Calculated properties

- Ru-Co-Pd-Ni compound Ru4Co2PdNi in Amm2, on the lattice of Fe4Co2PdNi: PBEsol average nearest-neighbor distance ⟨dNN⟩ 2.463 Å, ⟨dNN⟩ (Ru site, 12-fold coordination) 2.543 Å